v2-sregTM run on monoclinic C4Hf6N3Nb [Cm] finished: mean density of states in a window of roughly ±0.4 eV centred on E_F = 0.211 states/eV per atom
TPSS run on trigonal BiBrSe [P3m1], freestanding sheet, 4 layers finished: direction-averaged hole mass m_h (harmonic mean) = 1.214 mₑ